{"formula": "N24P7ReZn16", "sg": "#6", "case": "gap: own, wavelength: 589, thickness: 500", "xc": "r²SCAN with independent particles and r²SCANh's gap, at long wavelengths", "static refractive index in the independent-particle approximation": 2.26, "long-wavelength birefringence in the independent-particle approximation": 0.036}
{"formula": "Ca4InLi2O8Tl", "sg": "#107", "case": "gap: HSE06, wavelength: 589, thickness: 500", "xc": "r²SCAN+rVV10 with independent particles and HSE06's gap, at long wavelengths", "static refractive index in the independent-particle approximation": 2.11, "long-wavelength birefringence in the independent-particle approximation": 0.072}
{"formula": "As3O12SbSr2", "sg": "#162", "case": "gap: HSE06, wavelength: 589, thickness: 500", "xc": "r²SCAN with independent particles and HSE06's gap, at long wavelengths", "static refractive index in the independent-particle approximation": 1.78, "long-wavelength birefringence in the independent-particle approximation": 0.044}
{"formula": "Cu12Ge5PbS24Zn6", "sg": "#5", "case": "gap: own, wavelength: 589, thickness: 500", "xc": "r²SCAN with independent particles and r²SCANh's gap, at long wavelengths", "static refractive index in the independent-particle approximation": 2.90, "long-wavelength birefringence in the independent-particle approximation": 0.011}
{"formula": "Li15CuNi4(PO4)8", "sg": "P1", "case": "gap: HSE06, wavelength: 589, thickness: 500", "xc": "r²SCAN+U with independent particles and HSE06's gap, at long wavelengths", "static refractive index in the independent-particle approximation": 1.60, "long-wavelength birefringence in the independent-particle approximation": 0.021}
{"formula": "As4K4SiTi", "sg": "#23", "case": "gap: HSE06, wavelength: 589, thickness: 500", "xc": "r²SCAN with independent particles and HSE06's gap, at long wavelengths", "static refractive index in the independent-particle approximation": 2.50, "long-wavelength birefringence in the independent-particle approximation": 0.490}
{"formula": "Ba2FNi8O31Sr2V8", "sg": "#1", "case": "gap: own, wavelength: 800, thickness: 500", "xc": "r²SCAN+U with independent particles and r²SCAN+U's gap, at long wavelengths", "static refractive index in the independent-particle approximation": 2.24, "long-wavelength birefringence in the independent-particle approximation": 0.073}
{"formula": "O5TiTl2", "sg": "#62", "case": "gap: HSE06, wavelength: 589, thickness: 500", "xc": "r²SCAN with independent particles and HSE06's gap, at long wavelengths", "static refractive index in the independent-particle approximation": 2.38, "long-wavelength birefringence in the independent-particle approximation": 0.054}